| formula | symmetry | system | functional | remark | result |
|---|---|---|---|---|---|
| H2O2/NH3 oxidation of the Si-H bond in the SiGe cluster model SiH2(GeH3)-H, in water | - | 3 extra waters included explicitly, relative to the preassociated etchant at 1 M, multistep oxidation path | ωB97M-V/C-PCM//B3LYP-D4 | this method missed its lab check | overall free-energy barrier ΔG‡ (25 °C, largest climb from the reactants or any earlier minimum) 114.7 kJ mol⁻¹; per-bond log10 TST rate (rate in s⁻¹) for 1 M preassociated etchant at T = 25 °C -7.3 |
| Cl-covered α-cristobalite SiO2(101) (4.9 Cl atoms/nm²) | - | recoil ejection of Si from the surface, kick along the outward normal to the Si atom, which has 4 Si-O bonds to the surface and lies 3.37 Å below the highest atom, 1.63 nm² cell at 0 K, one trajectory after a recoil of 28.59 eV, the departing fragment being the kicked atoms with any ligands that hung on them, less any that have broken away | r²SCAN molecular dynamics | - | kinetic energy of the departing fragment along the surface normal at t = 40.45 fs 4.04 eV; kinetic energy of the departing fragment along the surface normal at t = 49.3 fs 3.38 eV; kinetic energy of the departing fragment along the surface normal at t = 61.23 fs 2.37 eV; kinetic energy of the departing fragment along the surface normal at t = 76.14 fs 1.13 eV; kinetic energy of the departing fragment along the surface normal at t = 101 fs 0.22 eV; kinetic energy of the departing fragment along the surface normal at t = 132.15 fs 0.89 eV |
| ordered Hf0.5Zr0.5O2 | Pc | Sb on the Hf site (Sb_Hf), polar orthorhombic phase, Hf and Zr in alternate (001) planes, charge 0, spin 1/2, about C1 symmetry, nucleus: O with 2 Zr at 2.16 to 2.27 Å, 1 Sb at 2.17 Å and 1 Hf at 2.25 Å, 2.17 Å from the atom with the most spin | r²SCAN on HSE06 geometries | this charge is never the stable one | ¹⁷O CQ -2.44 MHz; N↑ − N↓ in the atom's Voronoi cell 0.115 electrons |
| substitutional Sb on the Ru site in amorphous Ru50Ta50 | - | arithmetic mean over sites | PBEsol on r²SCAN geometries | not checked against measurements; a learned potential made the glass; only 2 sites gave a value | substitutional formation energy referenced to bulk Sb and bulk Ru 0.52 eV |
| one Ti adatom on strained Rh(111) (εxx = εyy = +1.5%) | - | - | transition-state theory on PBEsol | not checked against measurements | adatom hop rate per path along the easy diffusion direction at 25 °C 1.2e+07 s⁻¹; adatom hop rate per path along the easy diffusion direction at 100 °C 1.5e+08 s⁻¹; adatom hop rate per path along the easy diffusion direction at 250 °C 2.5e+09 s⁻¹; adatom hop rate per path along the easy diffusion direction at 400 °C 1.2e+10 s⁻¹ |
| gaseous ZnH(SiH3) | - | name: hydrido(silyl)zinc | G0W0@ωB97X-D3(BJ)//ωB97X-D3(BJ) | - | ionization energy of occupied level 1, counted from the highest, degenerate levels grouped 9.7 eV |
| single W adatom on the Cu(111) surface whose outermost layer is one-quarter Sn | - | - | RPBE | the same calculation in r2SCAN+rVV10 missed its lab check on metal adatoms; the adatom is metastable, as it's lower once it enters or rearranges the surface; functionals disagree on its spin; the added element's arrangement is assumed | Ead, free-atom reference (negative for exothermic adsorption) -3.139 eV |
| GaAs | F-43m | under (111)[1-10] shear, all other stress components relaxed | DFT-PBEsol | the same calculation in r2SCAN missed its lab check | ideal shear strength (first maximum of the true stress) 5.85 GPa |
| Al | Fm-3m | interstitial P (P_i), minimum-energy position, P with 6-fold Al coordination, matrix Al forced off lattice sites, for PH3 decomposing to dissolved P and free H2 | RPBE on rescaled r²SCAN geometries | not checked against measurements | solution energy E_sol excluding zero-point energy 2.40 eV; heat of solution with the ZPE correction calculated in r2SCAN 2.22 eV |
| the reaction AlH(CH3)* → Al(CH3)* + H* on Al-terminated Ni2Al3(10-11) | - | - | RPBE//rev-vdW-DF2 | this method puts whole depositions too far uphill | reaction energy relative to isolated adsorbed species, without coadsorbate interactions -0.13 eV |
| non-crystalline Al2O3 with F, in reconstructed form | - | one impact of a neutral 25 eV Ar atom, incidence normal to the surface, impact site 0.1 Å from the uppermost Al atom, passing 0.84 Å from F sitting 1.3 Å above the top and 0.10 Å from Al sitting at the top, target at 0 K | r²SCAN+rVV10 on r²SCAN geometries | not checked against measurements; one trajectory, not a mean; a learned potential made the glass | net energy change of the relaxed slab plus any departed species at rest, relative to the pristine slab and the free projectile 1.40 eV |
| Ir(111), with a quarter layer of O in fcc hollows (2×2) | - | Cl atom (bonded to 3 Ir of the surface) of reacted MoOCl4 (split into Cl3MoO (on Ir and O) and Cl (on Ir)), coverage 0.98 per nm² | r²SCAN ΔSCF on r²SCAN+rVV10 geometries | not checked against measurements; other products may be lower | BE(Cl 2p3/2) + Φ(adsorbate-free surface) − BE(Cl 2p3/2, Cl bonded to Mo in MoOCl4 gas) -1.57 eV; Cl 2p3/2 BE shift, initial-state part (adsorbate-free surface WF added, reference: Cl bonded to Mo in gas-phase MoOCl4) 1.28 eV; electronic relaxation part of the work-function-corrected chlorine 2p3/2 XPS shift vs. Cl attached to Mo in MoOCl4 vapour (Φ of the adsorbate-free surface added) -2.85 eV |